Simulation summary

formula	space group	case	functional	result
Be3ZnSe4	P-43m	at 7.5 GPa	DFT-HSE06	mean atomic volume 17.0 Å³/atom
CdGeAsP	I212121, No. 24	-	DFT-r2SCAN	mean As–neighbor distance (4 nearest neighbors) 2.532 angstrom
Y2BC3	Imm2, No. 44	-	DFT-r2SCAN	mean C–neighbor distance (3 nearest neighbors) 1.703 angstrom
In2GaAsSb2	P-4m2, No. 115	pressure: 2 GPa	DFT-r2SCAN	min. optical phonon freq. at Γ (imag. as negative) 33.28 1/cm